With DD-PBE0 on HSE06 geometries, we obtain for substitutional C next to substitutional Sb in Si (charge 0, spin 1/2, about C3v symmetry, nucleus: Si with 1 C at 1.94 Å and 3 Si at 2.36 to 2.41 Å, 1.94 Å from the atom with the most spin, mean of 3 alike) (remark: the isotropic part lacks core polarization) a ²⁹Si Fermi contact term of 7.21 MHz and an anisotropic part b of the silicon-29 hyperfine interaction (where A∥ = a + 2b) of -0.60 MHz.